First-principles data

Task: estimate the DFT-HSE06 result for Fe(CF$_3$SO$_3$)$_2$·6H$_2$O (space group P$\bar{1}$).
Answer: calculated band gap 4.4 eV

Task: estimate the DFT-HSE06 result for VAgS$_2$ (space group C2/m).
Answer: calculated band gap 1.5 eV